When BiAsS3 in Pmn21 is calculated with vdW-DF2 (remark: doubtful: the cell and its end members may not have kept one structure), the mixing enthalpy with respect to Pnma As₂S₃ and Pnma Bi₂S₃ is 33.71 meV/atom.